First-principles data

TaAlC2 (P4/mmm, No. 123)
functional: r²SCAN-L
volume: 10.5 Å³ per atom